HSE06 run on rhombohedral Sn3TeSe8 in R-3m, H at an interstitial site finished: transition level above valence band (+1/0) = 0.29 eV, transition level below conduction band (+1/0) = 0.01 eV
r2SCAN run on rhombohedral Ba3Lu4O9(01-12) surface in R32, O-terminated, with Ba beneath, from the bulk band edges finished: ionization energy = 4.09 eV
r2SCAN with HSE06 band edges run on trigonal cesium scandium molybdate in P-3m1, antisite Mo on the Sc sublattice (remark: further charges may be stable) finished: zero phonon line (electron capture at charge +2) = 2.99 eV, relaxation energy (electron capture at charge +2) = 0.64 eV, mean phonon energy (electron capture at charge +2) = 104 meV, lower bound on the Huang Rhys factor (electron capture at charge +2) = 6.2, classical barrier to nonradiative capture (electron capture at charge +2) = 2.14 eV, emission peak if radiative (electron capture at charge +2) = 2.34 eV
r2SCAN run on rutile germania in P42/mnm, As substitutional on Ge neighboring a Ga substitutional on Ge finished: binding energy (positive if they attract) (As_Ge(+1) + Ga_Ge(-1) → As_Ge–Ga_Ge(0)) = 0.48 eV